Simulation summary

clean TiN(100), reaction [C2H5O]* + MoF6 → F* + [C2H5O]MoF5 at a full inhibitor layer of ethanol (bound by EtOH → C2H5O* + ½ H2; 6.7 per nm²), 1.78 nm² periodic slab, gas held at 10 Pa by transition-state theory on r2SCAN+rVV10 (remark: not checked against measurements; each molecule is taken to wait as the bound ion; from a constrained structure, not a true saddle; the top may be a constrained point on the way into the layer; with estimated vibrations) => log10 of the reaction probability per collision (400 °C) -1.0